| crystal | symmetry | system | theory | remark | phonon-scattering resonance frequency f_res [THz] |
|---|---|---|---|---|---|
| zincblende silicon carbide | - | chlorine at an interstitial site, charge state +1 | HSE06 (partly with r2SCAN force constants) + T-matrix | not checked against measurements; the defect's scattering is probably a little low; a weak resonance can come from the cell's size; from a small supercell, whose images affect the defect strongly | 4.6 |
| w-aluminum nitride | - | substitutional chlorine impurity at the nitrogen site, charge state +2 | r2SCAN + T-matrix | not checked against measurements; the defect's scattering is probably a little low; a weak resonance can come from the cell's size | 5.0 |
| C | Fd-3m | interstitial N, charge -1 | r2SCAN + T-matrix | not checked against measurements | 10 |
| indium gallium zinc oxide (ZnInGaO4) | R3m | substitutional calcium impurity at the gallium site, ordered structure, -1 charge state | PBEsol (partly with r2SCAN force constants) + T-matrix | not checked against measurements; the defect's scattering is probably a little low; a weak resonance can come from the cell's size; the real, disordered material conducts heat much less well | 2.3 |
| silicon-I | - | substitutional ruthenium, uncharged | HSE06 (partly with r2SCAN force constants) + T-matrix | not checked against measurements; from a small supercell, whose images affect the defect strongly | 2.7 |
| zincblende indium arsenide | - | substitutional iron impurity at the indium site, neutral defect with 5 unpaired electrons | HSE06 (partly with r2SCAN force constants) + T-matrix | not checked against measurements; leaves out scattering by the defect's spin or reorientation | 2.5 |
| alpha-alumina | R-3c | substitutional hydrogen impurity at the oxygen site, q = -1, H displaced from the lattice site on relaxation, similar to a vacancy–interstitial complex | r2SCAN + T-matrix | not checked against measurements; the defect's scattering is probably a little low; a weak resonance can come from the cell's size | 4.0 |
| β-silicon nitride | P63/m | substitutional arsenic impurity at the nitrogen site, N Wyckoff site 6h, neutral charge state, As displaced from the site on relaxation | PBEsol (partly with r2SCAN force constants) + T-matrix | not checked against measurements; this method makes the pure crystal's conductivity far too high | 3.2 |
| zincblende gallium arsenide | - | substitutional potassium impurity at the gallium site, defect charge -2, K relaxes away from the ideal site | r2SCAN + T-matrix | not checked against measurements; the defect's scattering is probably a little low; a weak resonance can come from the cell's size; rough, as an atom is too loosely held to be harmonic | 1.2 |
| periclase (magnesium oxide) | - | substitutional gold impurity at the magnesium site, defect charge +1, spin magnetic moment 2 μB | PBEsol (partly with r2SCAN force constants) + T-matrix | not checked against measurements; the defect's scattering is probably a little low; a weak resonance can come from the cell's size; leaves out scattering by the defect's spin or reorientation | 3.4 |
| zincblende indium phosphide | F-43m | substitutional tellurium impurity at the phosphorus site, charge state +1 | r2SCAN + T-matrix | not checked against measurements; the defect's scattering is probably a little low; a weak resonance can come from the cell's size | 1.5 |